BZO (BaZrO₃) (P6₃/mmc, hexagonal), P incorporated on the O sublattice (P(O)) (6-fold site), 1 out of 18 by PBEsol => lattice constant a 5.983 Å, lattice constant c 15.01 Å, mean distance from the doped site to its 2 nearest neighbours 2.706 Å, change in volume per atom 2.386 %
HfZr2TiO8 (C222) by r²SCAN => lattice constant a 5.574 Å, lattice constant b 10.42 Å, lattice constant c 5.580 Å
Pt3SSe5 (Cm), As substituting for Se (site 5 of 5), 1 in 15 by r²SCAN+D3(BJ) => lattice constant a 11.98 Å, lattice constant b 3.712 Å, lattice constant c 8.196 Å, mean distance from the doped site to its 3 nearest neighbours 2.507 Å, change in volume per atom -3.102 %
Mo₄S₇Se (P3m1, trigonal), As incorporated on the S sublattice (As(S)) (site 3 of 7), dopant: As, 14.3% by r²SCAN+D3(BJ) => lattice constant a 3.182 Å, lattice constant c 25.03 Å, mean distance from the doped site to its 3 nearest neighbours 2.617 Å, change in volume per atom 0.691 %
BiSb₃SeTe₅ (Cm, monoclinic) by PBE => lattice constant a 21.22 Å, lattice constant b 4.312 Å, lattice constant c 7.479 Å, density 6.310 g/cm³, mean distance to the nearest neighbour 2.996 Å, β of the conventional cell 96.77 °
NiPdSi₂ (Pmn2₁, orthorhombic) by r²SCAN => lattice constant a 3.386 Å, lattice constant b 5.387 Å, lattice constant c 5.890 Å, density 6.839 g/cm³, mean distance to the nearest neighbour 2.339 Å, shortest distance between two atoms 2.337 Å
KSbSe₂ (P2/c, monoclinic) by PBE => lattice constant a 6.685 Å, lattice constant b 6.632 Å, lattice constant c 13.53 Å, density 3.820 g/cm³, mean distance to the nearest neighbour 2.777 Å, β of the conventional cell 112.5 °
PdPtSi₂ (Pmn2₁, orthorhombic) by LDA => lattice constant a 3.527 Å, lattice constant b 5.542 Å, lattice constant c 5.956 Å, density 10.20 g/cm³, mean distance to the nearest neighbour 2.415 Å, shortest distance between two atoms 2.408 Å
rock-salt cesium hydride by PBEsol => lattice constant a 6.248 Å, density 3.647 g/cm³, mean distance to the nearest neighbour 3.124 Å, mean distance from Cs to its 6 nearest neighbours 3.124 Å; vs expt.: a = 6.376 Å (rock salt, X-ray diffraction), density 3.4 g/cm³ (298 K)
SnGe₄C (P3m1, trigonal) by PBEsol => lattice constant a 3.857 Å, lattice constant c 9.739 Å, density 5.576 g/cm³, mean distance to the nearest neighbour 2.262 Å, shortest distance between two atoms 1.967 Å
Zr₂SrBaO₆ (P4/mmm, tetragonal) by PBEsol => lattice constant a 4.162 Å, lattice constant c 8.323 Å, density 5.798 g/cm³, mean distance to the nearest neighbour 2.244 Å, mean distance from Zr to its 6 nearest neighbours 2.081 Å
TiNiSi2 (Pmn21) by PBE => lattice constant a 3.807 Å, lattice constant b 5.523 Å, lattice constant c 4.986 Å, density 5.154 g/cm³, mean distance to the nearest neighbour 2.423 Å, shortest distance between two atoms 2.368 Å
TiTa7Al2C6 (P3m1) by r²SCAN => lattice constant a 3.121 Å, lattice constant c 24.13 Å
rhombohedral BFO, Mn incorporated on the Fe sublattice (Mn(Fe)), 1 out of 6 by PBEsol => lattice constant a 5.541 Å, lattice constant c 13.60 Å, mean distance from the doped site to its 6 nearest neighbours 1.959 Å, change in volume per atom -0.414 %
Ti₆C₅N (P3̄m1, trigonal), Hf incorporated on the Ti sublattice (Hf(Ti)) (site 3 of 3), dopant: Hf, 4.17% by r²SCAN => lattice constant a 3.065 Å, lattice constant c 15.00 Å, mean distance from the doped site to its 6 nearest neighbours 2.220 Å, change in volume per atom 1.032 %
MoWS₂Te₂ (P6̄m2, hexagonal) by rev-vdW-DF2 => lattice constant a 3.335 Å, lattice constant c 13.31 Å